First-principles data

Crystal	Space group	Theory	Result
NaTlS	R-3m	r2SCAN+rVV10	density ρ 5.46 g cm⁻³; energy relative to the most stable decomposition products 21 meV/atom; cohesive energy 3.01 eV atom⁻¹
Cs2AgBiBr6 double perovskite	-	rev-vdW-DF2	enthalpy of formation -1.2 eV atom⁻¹
Ti3O5	C2/m	r2SCAN meta-GGA	net magnetization 0.0 μ_B/atom
Tl2CdSnTe4	I-42m	HSEsol	calculated Eg 0.7 eV
V2SbP	Cmcm	r2SCAN meta-GGA	net magnetization 0.0 μ_B/atom
orthorhombic CrVO4	-	DFT (HSE06)	HSE06 band gap before the G0W0 quasiparticle correction 3.79 eV
KNbF5	C2/c	r2SCAN meta-GGA	spin polarisation of the current along its most favourable direction 0.0 %; maximum altermagnetic splitting ΔE_max 0.00 eV; average altermagnetic (AM) splitting of opposite-spin bands 0.000 eV; E(lowest non-altermagnetic order) − E(lowest altermagnetic order) -10.0 meV per magnetic atom
Sc2Au2In	P4/mbm	r2SCAN meta-GGA	enthalpy of formation -0.8 eV atom⁻¹